Calculated properties

Calculations on a neutral Ag vacancy (site 2 of 3) in MgAg2 (C2/m) (36-atom cell) with AM05 yield a density of states within about 0.4 eV of the Fermi energy of 0.312 states/eV per atom.